1. SbAsS3 in P21/c: r2SCAN crystal density 3.59 g/cm3, E_compound − E_competing phases 12 meV atom⁻¹, energy of cohesion 3.08 eV per atom [expt.: density = 3.92 g/cm³ (getchellite)]
2. Na2FeIrO6 in R-3: r²SCAN+U crystal density 5.92 g/cm3, E_compound − E_competing phases 47 meV atom⁻¹, density of states at the Fermi level 0.32 per eV per atom